Calculated properties

When the recoil ejection of H from the surface of rearranged form of amorphous Si3N4 with F and NH (kick along the outward normal to the H atom, which has 1 H-N bond to the surface and is outermost, 1.16 nm² cell at 0 K) is calculated with r²SCAN (remark: a learned potential made the glass), the initial length of the H–N bond to the surface is 1.01 Å, the net Bader charge of the kicked hydrogen atom prior to recoil is 0.48 e and the average QTAIM charge of the N atoms directly bonded to it before the impulse is -1.98 e.